compound  space group  case  functional  remark  B0 [GPa]  measured
orthorhombic GdY2Zn6Al6  Fmmm, #69  -  PBEsol  -  89  -
Ba3HfZr2As6  C2/m  -  PBEsol  -  69  -
orthorhombic CuAgNi2Al2  Amm2, #38  -  MACE-MPA-0 (machine-learned potential)  doubtful: it relaxed to a cell whose proportions differ from the given one's by over 8%  135  -
monoclinic ScAg2SbS4  P2/m, #10  -  PET-MAD-S 1.6+D3(BJ) (machine-learned potential)  -  72  -
Ti3Co2Cu  P-3m1  -  EAM (force field)  -  124  -
orthorhombic ordered MnAl1.5Ga1.5  Cmm2, #35  -  PET-OMat-S (machine-learned potential)  -  105  -
Ga4Al3As7  R3  -  GFN1-xTB (tight binding)  -  61  -
tetragonal Mn2SnSe4  I-42m, #121  -  PET-OMat-S (machine-learned potential)  doubtful: it relaxed to a cell whose proportions differ from the given one's by over 8%  24  -
hexagonal TiNiAl  P63/mmc, #194  -  r²SCAN  -  144  -
ScTiTaO6  P-31c  -  PBEsol  -  183  -
rhombohedral Mn2Cr3GaS8  R-3m, #166  -  MACE-MPA-0 (machine-learned potential)  not the ground state  76  -
orthorhombic HfTe5  Cmcm, #63  -  rVV10  -  25  -
cubic ReMn2Ga  Fm-3m, #225  -  PBEsol  -  283  -
orthorhombic Fe2Mn  Immm, #71  -  MACE-MPA-0 (machine-learned potential)  not the ground state  128  -
monoclinic In3PAs2  Pm, #6  Pm ordered phase, 44% dissimilar pairs  PBEsol  -  58  -
hexagonal LaCuO2  P63/mmc, #194  -  SevenNet-0 (machine-learned potential)  -  97  LaCuO2 (delafossite, R-3m): bulk modulus 154 GPa (powder, 298 K, 3rd-order Birch-Murnaghan fit, high-pressure XRD)